With DFT (r2SCAN), we obtain for the (211) surface plane of Sc3TaOs4 in No. 229 a surface energy γ of 2.73 J/m2.

Calculations on the (11-26) surface plane of Ti3Ru4Si in No. 166 with DFT (r2SCAN) yield a surface energy γ of 3.06 J/m2.

With DFT (r2SCAN), we obtain for the (10-10) surface plane of La6MoO12 in No. 148 a surface energy γ of 0.82 J/m2.

Calculations on the (110) surface of Ti5Be3 in P4/mmm with DFT (r2SCAN) yield a surface energy γ of 2.33 J/m2.

With DFT (r2SCAN), we obtain for the (110) surface plane of AgZn2AlS4 in No. 121 a surface energy γ of 0.55 J/m2.

Calculations on the (010) surface plane of CsAs2Te4 in No. 2 with r2SCAN+rVV10 yield a surface energy γ of 0.16 J/m2.

Calculations on the (201) surface of BiRhO3 in Pnma with r2SCAN+rVV10 yield a surface energy γ of 1.26 J/m2.

With r2SCAN+rVV10, we obtain for the (110) surface plane of ZnInAsTe in No. 24 a surface energy γ of 0.62 J/m2.

With r2SCAN+rVV10, we obtain for the (110) surface of Rb2TiTeS2 in Cmcm a surface energy γ of 0.33 J/m2.

Calculations on the (011) surface plane of Li4Ba3Bi4 in No. 71 with DFT (r2SCAN) yield a surface energy γ of 0.54 J/m2.

Calculations on the (100) surface plane of Zn2GeTe4 in No. 121 with r2SCAN+rVV10 yield a surface energy γ of 0.45 J/m2.

Calculations on the (01-15) surface plane of Rh2Pd3 in No. 166 with DFT-PBEsol yield a surface energy γ of 1.95 J/m2.

Calculations on the (103) surface of ErMnAl in Imma with DFT (r2SCAN) yield a surface energy γ of 1.48 J/m2.

With DFT (r2SCAN), we obtain for the (131) surface plane of Ca3SnH2 in No. 63 a surface energy γ of 0.74 J/m2.

Calculations on the (114) surface plane of TiMo3 in No. 71 with DFT (r2SCAN) yield a surface energy γ of 3.05 J/m2.

Calculations on the (20-21) surface plane of Sc3SnN2 in No. 194 with DFT (r2SCAN) yield a surface energy γ of 1.43 J/m2.